Computed values

ωB97M-V//ωB97X-D3(BJ) predicts that the homogeneous gas reaction in which Ir(CH2CHCH2)(CO)3 and AlCl3 swap ligands to yield IrCl(CO)3 and Al(CH2CHCH2)Cl2 (remark: not checked against measurements) has a ΔrH(298 K) of 77.1 kJ mol⁻¹, a Gibbs free energy of reaction at 100 °C and 1 bar of 64.8 kJ mol⁻¹, a Gibbs free energy of reaction at 200 °C and 1 bar of 61.6 kJ mol⁻¹, a Gibbs free energy of reaction at 300 °C and 1 bar of 58.5 kJ mol⁻¹ and a Gibbs free energy of reaction at 400 °C and 1 bar of 55.3 kJ mol⁻¹.
r2SCAN-D4//ωB97X-D3(BJ) predicts that the homogeneous gas reaction in which MoO2Br2 and SiH(CH3)3 swap ligands to yield MoH(O)2Br and SiBr(CH3)3 (remark: not checked against measurements) has a ΔrH(298 K) of 33.0 kJ mol⁻¹.
ωB97M(2)//PBE0-D3(BJ) gives the gas-phase reaction Ge(iPr)4 → GeH(iPr)3 + propene (remark: not checked against measurements) a ΔH_rxn at 298 K of 97.5 kJ mol⁻¹.
CCSD(T)//PBE0-D3(BJ) gives the gas-phase reaction LaF3 + NH3 → LaF2(NH2) + HF (remark: not checked against measurements) a ΔH_rxn at 298 K of 131.7 kJ mol⁻¹.
optB88-vdW//PBE0-D3(BJ) gives the gas-phase reaction TaI3 → TaI2 + I (remark: not checked against measurements; a ground state's spin is unsure) a ΔrH(298 K) of 325.4 kJ mol⁻¹.
PBE0-D3(BJ)//ωB97X-D3(BJ) predicts that the gas-phase silylation TiCpCl3 + Si2H6 → Ti(SiH3)CpCl2 + SiH3Cl (remark: not checked against measurements) has a ΔrH(298 K) of 51.0 kJ mol⁻¹.
ωB97M(2)//PBE0-D3(BJ) gives the gas-phase reaction Al(C2H5)2(EtCp) → Al(EtCp) + CH3CH2CH2CH3 (remark: not checked against measurements) a ΔrH(298 K) of 9.8 kJ mol⁻¹.
PBE0-D3(BJ) predicts that the gas-phase reaction Al(C2H5)3 → AlH(C2H5)2 + C2H4 (remark: the same calculation in ωB97M-V missed its lab check) has a ΔrH(298 K) of 134.3 kJ mol⁻¹ and a ΔrS(298 K, 1 bar) of 158 J/(mol K).
ωB97M-V//PBE0-D3(BJ) gives the gas-phase reaction BCl3 → BCl2 + Cl (remark: not checked against measurements) a ΔrH(298 K) of 503.8 kJ mol⁻¹.
ωB97M-V//PBE0-D3(BJ) gives the gas-phase reaction Ta(NEt)(OtBu)3 → Ta(NEt)(OH)(OtBu)2 + Me2C=CH2 (remark: not checked against measurements) a ΔH_rxn at 298 K of 77.0 kJ mol⁻¹, a Gibbs energy change on reaction at 298 K and 1 bar of 21 kJ mol⁻¹, a Gibbs energy change on reaction at 500 K and 1 bar of -21 kJ mol⁻¹ and a Gibbs energy change on reaction at 700 K and 1 bar of -62 kJ mol⁻¹.
r2SCAN-D4//PBE0-D3(BJ) predicts that the gas-phase reaction Ir(cod)Cp → IrCp + cod (cod: 1,5-cyclooctadiene) (remark: not checked against measurements) has a ΔrH(298 K) of 494.7 kJ mol⁻¹.
r2SCAN-D4//ωB97X-D3(BJ) gives the gas-phase protolysis Al(N(CH3)2)3 + HCl → Al(N(CH3)2)2Cl + HN(CH3)2 a ΔrH(298 K) of -82.5 kJ mol⁻¹.
CCSD(T)//PBE0-D3(BJ) predicts that the gas-phase reaction Ru(EtCp)2 → Ru(EtCp) + EtCp (remark: not checked against measurements) has a ΔrH(298 K) of 611.4 kJ mol⁻¹.
CCSD(T)//PBE0-D3(BJ) gives the gas-phase reaction SiCl3OCH3 → SiHCl3 + HCHO a ΔrH(298 K) of 197.0 kJ mol⁻¹.
PBE0-D3(BJ) predicts that the gas-phase reaction SiI3CH2CHCH2 → SiI2CH2CHCH2 + I (remark: not checked against measurements) has a ΔrH(298 K) of 285.8 kJ mol⁻¹ and a ΔrS(298 K, 1 bar) of 141 J/(mol K).
ωB97M-V//PBE0-D3(BJ) gives the gas-phase reaction ZnMe(OEt) → ZnHMe + MeCHO (remark: not checked against measurements) a ΔH_rxn at 298 K of 98.5 kJ mol⁻¹, a Gibbs energy change on reaction at 298 K and 1 bar of 58 kJ mol⁻¹, a Gibbs energy change on reaction at 500 K and 1 bar of 28 kJ mol⁻¹ and a Gibbs energy change on reaction at 700 K and 1 bar of -2 kJ mol⁻¹.